When tetragonal (P42/nmc) HfO2 with Sc on 12.5% of the cation sites and Mo on 6.25% of the cation sites (stress-free, one quasi-random Hf26Sc4Mo2O64 cell) is calculated with HSE06 on r2SCAN+rVV10 geometries (remark: not checked against measurements; the tetragonal cell is distorted, and is tetragonal only on average), the HOMO offset relative to the polar orthorhombic Pca2_1 phase, with levels aligned at the anions is -0.12 eV and the conduction-band-minimum shift from the polar Pca21 phase's value, anion-aligned is 0.54 eV.
We ran HSE06 on r2SCAN+rVV10 geometries on Y-W co-doped m-Hf$_{0.5}$Zr$_{0.5}$O$_{2}$ (P21/c), 6.25 cat% Y and 3.12 cat% W (cell and ions relaxed to zero stress, single Zr$_{15}$Hf$_{14}$Y$_{2}$WO$_{64}$ SQS cell) (remark: not checked against measurements) and found that its HOMO offset relative to the polar orthorhombic Pca2_1 phase, with levels aligned at the anions is 0.01 eV and its conduction-band-minimum shift from the polar Pca21 phase's value, anion-aligned is -0.09 eV.
When antipolar orthorhombic (Pbca) Hf0.5Zr0.5O2 with Sr on 6.25% of the cation sites and W on 6.25% of the cation sites (stress-free, one quasi-random Hf14Zr14Sr2W2O64 cell) is calculated with HSE06 on r2SCAN+rVV10 geometries (remark: not checked against measurements), the HOMO offset relative to the polar orthorhombic Pca2_1 phase, with levels aligned at the anions is 0.08 eV and the conduction-band-minimum shift from the polar Pca21 phase's value, anion-aligned is -0.12 eV.
When P21/c-phase Hf$_{0.5}$Zr$_{0.5}$O$_{2}$ with 6.25% of cation sites Al, 6.25% of cation sites Gd and 3.12% of O sites vacant to compensate charge (cell and ions relaxed to zero stress, single Hf$_{14}$Zr$_{14}$Al$_{2}$Gd$_{2}$O$_{62}$ SQS cell) is calculated with HSE06 on r2SCAN+rVV10 geometries (remark: not checked against measurements; a more distorted form of the stress-free monoclinic phase is lower; 4f levels left out), the HOMO offset relative to the polar orthorhombic Pca2_1 phase, with levels aligned at the anions is 0.01 eV and the conduction-band-minimum shift from the polar Pca21 phase's value, anion-aligned is 0.24 eV.
When the nonpolar orthorhombic Pbcn polymorph of HfO$_{2}$ at cation fractions of 3.12% Si and 3.12% Ce (cell and ions relaxed to zero stress, single Hf$_{30}$SiCeO$_{64}$ SQS cell) is calculated with HSE06 on r2SCAN+rVV10 geometries (remark: not checked against measurements), the HOMO offset relative to the polar orthorhombic Pca2_1 phase, with levels aligned at the anions is -0.26 eV and the conduction-band-minimum shift from the polar Pca21 phase's value, anion-aligned is 0.01 eV.
We ran HSE06 on r2SCAN+rVV10 geometries on the antipolar Pbca phase of Hf$_{0.5}$Zr$_{0.5}$O$_{2}$ with 6.25% cation-site La and 3.12% anion-site Cl substitution (cell and ions relaxed to zero stress, single Hf$_{15}$Zr$_{15}$La$_{2}$O$_{62}$Cl$_{2}$ SQS cell) (remark: not checked against measurements) and found that its HOMO offset relative to the polar orthorhombic Pca2_1 phase, with levels aligned at the anions is -0.06 eV and its conduction-band-minimum shift from the polar Pca21 phase's value, anion-aligned is -0.20 eV.
When HfO$_{2}$ in the monoclinic P21/c phase with Y on 12.5% of the cation sites, charge-compensating O vacancies on 3.12% of the O sites and the dopants clustered together on neighbouring sites (variable-cell relaxation to zero stress, Hf$_{28}$Y$_{4}$O$_{62}$ supercell) is calculated with HSE06 on r2SCAN+rVV10 geometries (remark: not checked against measurements), the HOMO offset relative to the polar orthorhombic Pca2_1 phase, with levels aligned at the anions is -0.01 eV and the conduction-band-minimum shift from the polar Pca21 phase's value, anion-aligned is -0.34 eV.
We ran HSE06 on r2SCAN+rVV10 geometries on Mg,W co-doped antipolar orthorhombic Pbca HfO$_{2}$ with 6.25% Mg and 6.25% W on the cation sites (cell and ions relaxed to zero stress, single Hf$_{28}$Mg$_{2}$W$_{2}$O$_{64}$ SQS cell) (remark: not checked against measurements) and found that its HOMO offset relative to the polar orthorhombic Pca2_1 phase, with levels aligned at the anions is -0.10 eV and its conduction-band-minimum shift from the polar Pca21 phase's value, anion-aligned is -0.09 eV.
We ran HSE06 on r2SCAN+rVV10 geometries on Sr-Ta co-doped m-HfO$_{2}$ (P21/c), 6.25 cat% Sr and 12.5 cat% Ta (cell and ions relaxed to zero stress, single Hf$_{26}$Ta$_{4}$Sr$_{2}$O$_{64}$ SQS cell) (remark: not checked against measurements) and found that its HOMO offset relative to the polar orthorhombic Pca2_1 phase, with levels aligned at the anions is -0.01 eV and its conduction-band-minimum shift from the polar Pca21 phase's value, anion-aligned is -0.05 eV.
We ran HSE06 on r2SCAN+rVV10 geometries on monoclinic (P21/c) Hf0.5Zr0.5O2 with Ga on 3.12% of the cation sites and P on 3.12% of the cation sites (stress-free, one quasi-random Hf15Zr15GaPO64 cell) (remark: not checked against measurements) and found that its HOMO offset relative to the polar orthorhombic Pca2_1 phase, with levels aligned at the anions is 0.02 eV and its conduction-band-minimum shift from the polar Pca21 phase's value, anion-aligned is -0.13 eV.
We ran HSE06 on r2SCAN+rVV10 geometries on antipolar orthorhombic (Pbca) Hf0.5Zr0.5O2 with La on 6.25% of the cation sites and P on 6.25% of the cation sites (stress-free, one quasi-random Hf14Zr14La2P2O64 cell) (remark: not checked against measurements; the polar phase is strongly distorted; a more distorted form of the stress-free polar phase is lower) and found that its HOMO offset relative to the polar orthorhombic Pca2_1 phase, with levels aligned at the anions is 0.18 eV and its conduction-band-minimum shift from the polar Pca21 phase's value, anion-aligned is 0.02 eV.
We ran HSE06 on r2SCAN+rVV10 geometries on Al:ZrO$_{2}$ in the antipolar Pbca phase with 6.25% cation-site substitution and compensating vacancies on 1.56% of the O sublattice, dopants filling adjacent polar-phase (010) cation planes in turn (variable-cell relaxation to zero stress, Zr$_{30}$Al$_{2}$O$_{63}$ supercell) (remark: not checked against measurements) and found that its HOMO offset relative to the polar orthorhombic Pca2_1 phase, with levels aligned at the anions is -0.05 eV and its conduction-band-minimum shift from the polar Pca21 phase's value, anion-aligned is -0.09 eV.
When the antipolar Pbca phase of HfO$_{2}$ with 6.25% cation-site La and 3.12% anion-site H substitution (cell and ions relaxed to zero stress, single Hf$_{30}$La$_{2}$O$_{62}$H$_{2}$ SQS cell) is calculated with HSE06 on r2SCAN+rVV10 geometries (remark: not checked against measurements), the HOMO offset relative to the polar orthorhombic Pca2_1 phase, with levels aligned at the anions is -0.02 eV and the conduction-band-minimum shift from the polar Pca21 phase's value, anion-aligned is -0.12 eV.
When Si-Ce co-doped m-ZrO$_{2}$ (P21/c), 3.12 cat% Si and 3.12 cat% Ce (cell and ions relaxed to zero stress, single Zr$_{30}$SiCeO$_{64}$ SQS cell) is calculated with HSE06 on r2SCAN+rVV10 geometries (remark: not checked against measurements), the HOMO offset relative to the polar orthorhombic Pca2_1 phase, with levels aligned at the anions is -0.01 eV and the conduction-band-minimum shift from the polar Pca21 phase's value, anion-aligned is 0.14 eV.
When antipolar orthorhombic (Pbca) HfO2 with N on 3.12% of the anion sites and F on 3.12% of the anion sites (stress-free, Hf32O60N2F2 cell) is calculated with HSE06 on r2SCAN+rVV10 geometries (remark: not checked against measurements), the HOMO offset relative to the polar orthorhombic Pca2_1 phase, with levels aligned at the anions is 0.07 eV and the conduction-band-minimum shift from the polar Pca21 phase's value, anion-aligned is -0.19 eV.
We ran HSE06 on r2SCAN+rVV10 geometries on monoclinic (P21/c) Hf0.5Zr0.5O2 with Al on 3.12% of the cation sites and P on 3.12% of the cation sites (stress-free, one quasi-random Hf15Zr15AlPO64 cell) (remark: not checked against measurements) and found that its HOMO offset relative to the polar orthorhombic Pca2_1 phase, with levels aligned at the anions is 0.04 eV and its conduction-band-minimum shift from the polar Pca21 phase's value, anion-aligned is -0.06 eV.